First-principles data

Calculations on Ti(NH2)Br adsorbed on N/Ti-terminated TiN(100) with rev-vdW-DF2 yield an intramolecular N–H bond length of the adsorbed species of 1.02 Å.